DFT results

Ca4ZnAg (I422) was studied in DFT-r2SCAN (remark: doubtful: the cell and its end members may not have kept one structure), where its enthalpy of mixing ΔH_mix from the I4/mcm end members Ca₂Ag and Ca₂Zn equals 2.92 meV per atom.

Within DFT-PBEsol, Ca8ZnAg3 (P422) (remark: doubtful: the cell and its end members may not have kept one structure) is found to have an enthalpy of mixing ΔH_mix from the I4/mcm end members Ca₂Ag and Ca₂Zn of -0.547 meV per atom.